DFT results

[HSE06] L12 MnNi₃, [001] axis strained uniaxially by +2%: lowest zone-centre optic mode frequency (negative when imaginary) = 200.3 cm-1
[r²SCAN] MgHfAg₄ [Cmmm]: lowest zone-centre optic mode frequency (negative when imaginary) = 31.64 cm-1
[SevenNet-0 (machine-learned potential)] CsRb₂SbF₆ [R3]: lowest zone-centre optic mode frequency (negative when imaginary) = 57.31 cm-1
[SevenNet-l3i5 (machine-learned potential)] Ni₈Sn [I4/mmm], +3% equibiaxial strain in (001): lowest zone-centre optic mode frequency (negative when imaginary) = 100.9 cm-1
[PET-OMat-S (machine-learned potential)] Ti₂VSi₃ [Amm2], at a pressure of 8 GPa: lowest zone-centre optic mode frequency (negative when imaginary) = 171.4 cm-1
[PET-OMAD-S (machine-learned potential)] PtRh₂ [Cmcm]: lowest zone-centre optic mode frequency (negative when imaginary) = 104.9 cm-1
[PBEsol] PGaSO₆ [P312]: lowest zone-centre optic mode frequency (negative when imaginary) = -386.2 cm-1
[r²SCAN] In₃AlPAs₃ [Pmm2]: lowest zone-centre optic mode frequency (negative when imaginary) = 49.41 cm-1
[SevenNet-l3i5 (machine-learned potential)] FePdP [P4/nmm]: lowest zone-centre optic mode frequency (negative when imaginary) = 97.55 cm-1
[PET-MAD-S 1.6 (machine-learned potential)] YPt3P [P4mm]: lowest zone-centre optic mode frequency (negative when imaginary) = 71.67 cm-1
[SevenNet-l3i5 (machine-learned potential)] Hf₂Ta₃MoC₆ [P3̄m1]: lowest zone-centre optic mode frequency (negative when imaginary) = 65.72 cm-1
[EAM (force field)] CuAl5 [C2/m]: lowest zone-centre optic mode frequency (negative when imaginary) = 119.5 cm-1